Computed values

With LDA, we obtain for Y₃CuO in P4/mbm a density of electronic states g(E) within roughly 0.2 eV on either side of the Fermi level of 0.746 states/eV per atom, a Hill shear modulus of 50.02 GPa, a modulus of elasticity (Hill average) of 127.9 GPa, an elastic constant C11 of 164.0 GPa, an elastic constant C12 of 66.08 GPa and an elastic constant C13 of 57.75 GPa.